Calculated properties

interstitial H in a stack of amorphous HfO2 between Ru(0001) electrodes, 4.2 Å from the electrode's outer plane at interface 1, in the amorphous HfO2, 10.5×10¹³ per cm²; r2SCAN (remark: one site in one model; only its sign was checked against measurements); change in electron barrier height, ΔΦB,n (positive = higher EWF): -0.32 eV
fluorine-passivated Si(100)-2×1 surface with a single F on every dimer atom, C atom (in C2H6N; bonded to 3 H and N; one of 2 alike) of reacted Ti(NMe2)4 (split into C6H18FN3Ti (with F from the slab, with no bond to the surface) and C2H6N (on Si)), coverage 0.85 per nm²; r2SCAN+rVV10 (remark: other products may be lower); shortest C–H bond: 1.08 angstrom; longest C–H bond length: 1.10 angstrom; internuclear distance of the carbon-nitrogen bond: 1.46 angstrom; height along the surface normal, measured from the adsorbate-free slab's topmost heavy atom: 0.8 angstrom
H at the Σ19 symmetric tilt GB in fcc Cu with boundary plane (331) and tilt axis [1-10], interstitial, 0.9 solute atoms per nm²; r2SCAN; minimum H-Cu distance: 1.77 angstrom; hydrogen solute charge by Bader partitioning: -0.29 e; change in grain boundary normal expansion with respect to the clean boundary: 0.03 angstrom
substitutional lithium on an tungsten site in a-Ta40W35Si25, mean over sites; r2SCAN (remark: not checked against measurements; a learned potential made the glass; only 1 site gave a value; sites were chosen for an easy hop of the host's atom); attractive interaction energy with a neighbouring W vacancy (negative if repulsive): 0.04 eV; ΔE‡ for the hop into a neighboring W vacancy: 1.33 eV; activation energy of the vacancy hop relative to that of W itself (difference in barriers minus vacancy binding): -1.48 eV
β-Si3N4, S_N center, 2c (on the threefold axis) N site, charge -1, no free-carrier scattering, averaged over directions; HSE06 (partly with r2SCAN force constants) + T-matrix and Boltzmann transport (remark: the same calculation in r2SCAN missed its lab check on dopants that give free carriers; the defect's scattering is probably a little low; this method makes the pure crystal's conductivity far too high); lattice thermal conductivity κL (300 K, 1e17 defects/cm³): 204 W/(m K); κL at room temperature with 1 × 10¹⁸ defects/cm³: 201 W/(m K); κL at room temperature with 1 × 10¹⁹ defects/cm³: 175 W/(m K); lattice contribution to the thermal conductivity at room temperature with 1 × 10²⁰ defects per cm³: 102 W/(m K); 300 K lattice thermal conductivity at a defect density of 1E21 cm-3: 42.1 W/(m K)
bare bixbyite In2O3(111), F atom (bonded to 2 In of the surface) of reacted SiF4 (split into F3Si (on O) and F (on In)), coverage 0.56 per nm²; r2SCAN on r2SCAN+rVV10 geometries (remark: other products may be lower); initial-state Bader charge of F (no core hole): -0.79 e; net Bader charge of the core-ionized fluorine atom, core-hole charge included: -0.03 e; Bader electron gain ΔN of the adsorbate in response to core ionization (overestimates the transferred charge): 0.23
step Rh(1,3-CHD)* ⟶ Rh* + 1,3-CHD* on the (100) surface of Rh, chd: 1,3-cyclohexadiene; harmonic transition-state theory on r2SCAN+rVV10//rev-vdW-DF2 (remark: the same calculation in rev-vdW-DF2 missed its lab check on barriers; the barrier may be far too high, as the path may not begin at the reactant's lowest pose; DFT didn't follow the whole path); decadic logarithm of the forward rate coefficient in s⁻¹ at 200 °C: -4.2; decadic logarithm of the forward rate coefficient in s⁻¹ at 300 °C: -1.1; decadic logarithm of the forward rate coefficient in s⁻¹ at 400 °C: 1.1; common logarithm of the rate constant of the back reaction in s⁻¹ per site, at 300 °C and unit coverages: -2.2
aqueous oxidation of the Si-B bond of SiH2(OH)-BH3⁻ (a cluster model of boron-doped silicon) by H2O2 with F⁻, 3 further explicit waters, etchant at 1 mol/L, its parts already together, one-step oxidation; DLPNO-CCSD(T)/CBS//B3LYP-D4 plus ωB97M-V/SMD solvation (remark: this method missed its lab check; the change with temperature is unreliable; continuum solvation is poor at so high a charge); base-10 logarithm of the per-bond Eyring rate in s⁻¹ at 80 °C and a pre-associated etchant concentration of 1 mol L⁻¹: -8.3
a-In-Zn-O (cation ratio In:Zn = 1:2), Zn atom (bonded to 5 O at 1.95 to 2.46 Å), defect-free, quenched sample 4; r2SCAN with semicore states (remark: such values missed their lab check; a learned potential made the glass); nuclear quadrupole coupling constant C_Q of ⁶⁷Zn: -17.0 MHz
Ge(111):H (one H per top Ge atom) after 7.2 nm⁻² of the H is displaced by Cl, 1.25 nm² cell; r2SCAN+rVV10; mean Bader charge of added Cl bonded to 1 Ge: -0.51 e; mean Cl-Ge bond distance for added Cl coordinated to 1 Ge: 2.154 angstrom
gaseous PtI, name: platinum monoiodide; binary-encounter-Bethe (BEB) theory on G0W0 levels//ωB97X-D3(BJ) (remark: not checked against measurements); total electron impact ionisation cross-section at 10 eV: 0.540 Å²; total electron impact ionisation cross-section at 12 eV: 1.97 Å²; total electron impact ionisation cross-section at 15 eV: 4.43 Å²; total electron impact ionisation cross-section at 20 eV: 7.49 Å²; total electron impact ionisation cross-section at 30 eV: 11.0 Å²; total electron impact ionisation cross-section at 50 eV: 13.2 Å²
Ni(iPr-dad) adsorbed on Al-terminated Ni2Al3(10-11), iPr-dad: 1,4-diisopropyl-1,4-diazabutadiene; rev-vdW-DF2; net QTAIM charge on the adsorbate: -3.06 e; adsorption-induced work function shift Δφ for a surface area of 1.93 nm² per adsorbate: -0.45 eV; highest adsorbate normal-mode frequency (harmonic approximation): 3016 1/cm
gas-phase oxidative addition Rh(hfac)(CO) + N2H4 → Rh(hfac)(NH2)2(CO), hfac: hexafluoroacetylacetonate; ωB97X-D3(BJ); Rh Hirshfeld charge (product): 0.52 e
gaseous GaMe3(SMe2), name: (dimethyl sulfide)trimethylgallium; binary-encounter-Bethe (BEB) theory on G0W0 levels//ωB97X-D3(BJ) (remark: not checked against measurements); total electron impact ionisation cross-section at 10 eV: 0.322 Å²; total electron impact ionisation cross-section at 12 eV: 1.27 Å²; total electron impact ionisation cross-section at 15 eV: 3.82 Å²; total electron impact ionisation cross-section at 20 eV: 9.29 Å²; total electron impact ionisation cross-section at 30 eV: 16.9 Å²; total electron impact ionisation cross-section at 50 eV: 22.7 Å²
the reaction MoF6* + Si* → MoF5* + SiF* on Si-terminated Mo3Si(110) precovered with 8.9 Si per nm², 1.35 nm² cell; rev-vdW-DF2 (remark: this method missed its lab check on clean surfaces' barriers; the barrier may be far too high, as the path may not begin at the reactant's lowest pose; the barrier may be too low, as DFT didn't follow the whole path; DFT didn't follow the whole path); ΔE‡ from the separately adsorbed reactants: 1.14 eV
CuAu-I ordered InGaAs2 (P-4m2), Pt_Ga center, an ordered alloy, in its lowest form at each charge; DD-r2SCAN (remark: not checked against measurements); relaxation volume in charge state -1 with the Fermi level at the valence band maximum: -2.9 Å³; ΔV_rel (q = -1, EF = EC): -18.8 Å³; sensitivity of the defect formation energy to biaxial tensile strain in the (001) plane, charge state -1, electron chemical potential at the VBM: -87 meV/%; strain derivative of the defect formation energy, dE_f/dε, for uniaxial tensile stress along [100] (tetragonal cell axes), q = -1, EF at the VBM: -43 meV/%
amorphous form of InGaZnO4, Ga atom (bonded to 4 O; 3.41 Å from the defect) at an O vacancy with one H 2.4 Å away (charge -1; as H on metal; the missing O was bonded to 3 In and 1 Ga; the metals nearest to the vacant site are Ga at 1.4 Å, In at 1.9 Å, In at 2.1 Å, In at 2.5 Å and Ga at 3.4 Å); LAK on r2SCAN geometries (remark: such values missed their lab check; a learned potential made the glass; it may ionize in a larger cell; metals trap two of the electrons, and in HSE06 such forms are almost never as stable as charge +1); nuclear quadrupole coupling constant C_Q of ⁷¹Ga: 15.7 MHz
orthorhombic Sb2Se3 (Pnma), vanadium (V, which isn't a vacancy) on Sb's site, on the 4c site with 5 Se neighbours at a mean 2.84 Å; HSE06; nearest-neighbor V-Se distance (charge state -2): 2.62 angstrom; displacement of V from the lattice site in charge state -2: 0.27 angstrom
quartz (SiO2) (P3221), Zr_Si-B_Si pair, in its lowest form at each charge; DD-r2SCAN (remark: not checked against measurements); relaxation volume in charge state -1 with the Fermi level at the valence band maximum: 8.8 Å³; ΔV_rel (q = -1, EF = EC): -11.9 Å³; sensitivity of the defect formation energy to biaxial tensile strain in the (001) plane, charge state -1, electron chemical potential at the VBM: -51 meV/%; rate of change of the formation energy with uniaxial-stress tensile strain along [100], q = -1, Fermi energy at the valence band edge, lowest value over orientations: -66 meV/%; maximum strain derivative of the defect formation energy over orientations, uniaxial tension along [100], charge state -1, Fermi level at the VBM: 46 meV/%
3C-SiC(001)-2x1, H-covered except at the site, reaction GeH4(g) → GeH3* + H* (dissociative adsorption) at the two atoms of one dimer (bare Si and bare Si), 1.52 nm² cell; transition-state theory on RPBE//r2SCAN+rVV10 (remark: r2SCAN+rVV10 missed its lab check on barriers); base-10 logarithm of the per-site rate (s⁻¹, per free site) of barrier crossing from the gas at 1 Torr and 1100 °C: 1.7; base-10 logarithm of the per-site rate (s⁻¹, per free site) of barrier crossing from the gas at 1 Torr and 1350 °C: 2.0; base-10 logarithm of the per-site rate (s⁻¹, per free site) of barrier crossing from the gas at 1 Torr and 1600 °C: 2.2
pre-reactive complex for gas-phase ligand exchange between Ni(CH3)Cl and Al(CH3)3 to form Ni(CH3)2 and Al(CH3)2Cl, triplet; PBE0-D3(BJ)//ωB97X-D3(BJ) (remark: not checked against measurements); ΔH(298 K) relative to separated reactants: -124.5 kJ/mol
MoCp2Cl2 adsorbed on Mo(110) precovered with 14.3 Al per nm², 1.75 nm² cell; RPBE//rev-vdW-DF2 (remark: the same calculation in rev-vdW-DF2 missed its lab check on clean surfaces; an adsorbed state may be short-lived; it may split as it lands; the clean surface was searched harder than the layer; it binds differently on the clean surface); coverage-induced change in adsorption energy from the clean surface (positive if weaker): 0.58 eV
Pt(111)/w-AlN(0001)/Pt(111) capacitor in short circuit, 8 cation planes thick, fcc Pt strained to fit the film, abrupt single-domain model, with 1 N removed and 1 O added for each outermost cation at its top interface, polarized toward the top interface; RPBE on r2SCAN+rVV10 geometries (remark: not checked against measurements; an electrode reconstructed; an electrode reconstructed in the reference capacitor); Δ(E_CBM − EF) at the top interface relative to the stoichiometric termination: -2.46 eV
zinc-blende SiGe, V_Ge-P_Ge pair, an ordered alloy, net spin 0 μB at charge +1 and 1 μB at charge 0, in a metastable form at charge 0; HSE06 (remark: the same atoms are lower as another defect; from an extrapolated curve; such barriers missed their lab check, and real ones can be far lower); Eb,n (classical, CC diagram, q = +1 before capture): 1.77 eV; height of the crossing point above the initial-state minimum in the configuration coordinate diagram, hole capture at q = 0: 0.00 eV